| compound | space group | method | remark | alloy formation enthalpy from the P6222 parent compounds MoSi2 and MoGe2 [meV per atom] |
|---|---|---|---|---|
| MoSiGe | P3_212, #153 | HSE06 | doubtful: it includes the strain energy of another functional's geometry | 30.06 |